Computed values

Compound, System, Functional, Remark, Reaction energy per H2O taken up by the bare film (negative if exothermic) [eV]
"slab model of the antipolar orthorhombic Pbca Hf0.5Zr0.5O2 (100) surface (free-standing, 6 cation layers)", "4 H2O adsorbed on each side of the slab per 27 Å² cell, Hf and Zr on alternating planes, indexed to a 10.0 × 5.2 × 5.1 Å bulk cell", r2SCAN on r2SCAN+rVV10 geometries, the same calculation in r2SCAN+rVV10 missed its lab check; the bare film is only metastable, -1.195